Calculated properties

When a Cl atom (in Cl3Si; bonded to Si, and to Zn of the surface) of reacted SiCl4 (split into Cl3Si (on S and Zn) and Cl (on Zn)) on bare zinc-blende ZnS(110) (coverage 0.82 per nm²) is calculated with r2SCAN on r2SCAN+rVV10 geometries (remark: other products may be lower), the initial-state Bader charge of Cl (no core hole) is -0.71 e, the Bader charge on core-ionised Cl, counting the hole's positive charge is -0.02 e and the screening electrons gained by the adsorbate with the core hole (Bader count, which overstates charge transfer) is 0.26.

We ran r2SCAN on r2SCAN+rVV10 geometries on a Cl atom (bonded to La of the surface; accepting 4 H bonds from O; one of 2 alike) of reacted SiH2Cl2 (split into SiH2 (on O) and 2 × Cl (on La)) on hydroxyl-covered hexagonal La$_{2}$O$_{3}$(0001) bearing 10.0 OH groups per square nanometer (coverage 0.83 per nm²) (remark: one of several forms of this termination; the surface is metastable, as it has a lower form; other products may be lower; a little less sure, as it converged slowly) and found that its Bader charge on core-ionised Cl, counting the hole's positive charge is 0.03 e and its screening electrons gained by the adsorbate with the core hole (Bader count, which overstates charge transfer) is 0.19.

We ran r2SCAN meta-GGA on a chlorine interstitial in molybdenum hemicarbide (space group No. 60) (most stable site, Cl next to 6 Mo and 3 C, host C displaced off the lattice sites) and found that its Bader charge on Cl is -0.84 e and its volume of the Cl atom's Bader basin is 13.7 Å3.

We ran r2SCAN on r2SCAN+rVV10 geometries on a surface Cl atom (bonded to Ga of the adsorbate; 0.7 Å above the adsorbate-free surface's top heavy atom) beside reacted GaMe3 (split into C2H6ClGa (with Cl from the slab, with no bond to the surface) and CH3 (on Si)) on chlorine-terminated (101) surface of α-cristobalite SiO$_{2}$ with 4.9 Cl atoms/nm² (coverage 0.61 per nm²) (remark: other products may be lower) and found that its initial-state Bader charge of Cl (no core hole) is -0.64 e and its Bader charge on core-ionised Cl, counting the hole's positive charge is 0.08 e.

We ran r2SCAN meta-GGA on the chlorine-magnesium pair ($\mathrm{Cl_{O}}$–$\mathrm{Mg_{Zr}}$) in baddeleyite (zirconium(IV) oxide) (charge -1, on the O site with 3 Zr at 2.05 to 2.16 Å, atom: Cl with 1 Mg at 2.32 Å, 2 Zr at 2.46 to 2.54 Å and 6 O at 2.70 to 2.96 Å, part of the defect) and found that its ground-state partial charge on chlorine from Bader analysis is -0.72 e.

When a Cl atom (bonded to As and In of the surface) of reacted ClF3 (split into Cl (on As and In), F (on Ga), F (on In) and F (on Ga and In)) on pristine In$_{0.5}$Ga$_{0.5}$As(110) (coverage 0.69 per nm²) is calculated with r2SCAN on r2SCAN+rVV10 geometries (remark: the alloy is an ordered stand-in; other products may be lower), the initial-state Bader charge of Cl (no core hole) is -0.52 e, the Bader charge on core-ionised Cl, counting the hole's positive charge is 0.03 e and the screening electrons gained by the adsorbate with the core hole (Bader count, which overstates charge transfer) is 0.44.

We ran r2SCAN on r2SCAN+rVV10 geometries on a Cl atom (in ClH2Si; bonded to Si) of reacted SiH2Cl2 (split into ClH2Si (on Si) and Cl (on Si)) on unpassivated Si(111) surface in the 2×2 adatom–rest-atom structure (coverage 0.65 per nm²) (remark: the real surface's full reconstruction is left out; other products may be lower) and found that its initial-state Bader charge of Cl (no core hole) is -0.77 e, its Bader charge on core-ionised Cl, counting the hole's positive charge is -0.01 e and its screening electrons gained by the adsorbate with the core hole (Bader count, which overstates charge transfer) is 0.50.

When a Cl atom (bonded to Mo) of intact adsorbed MoCl5 on clean Ta(110) surface (coverage 0.81 per nm²) is calculated with r2SCAN on r2SCAN+rVV10 geometries (remark: at best metastable, as a reacted form is lower), the initial-state Bader charge of Cl (no core hole) is -0.61 e.